Simulation summary

| Compound | Space group | Theory | Formation energy [eV per atom] |
|---|---|---|---|
| BaAgGaSn2 | I-4m2 | r2SCAN | -0.42 |
| BaCaGa4 | Imm2 | r2SCAN | -0.53 |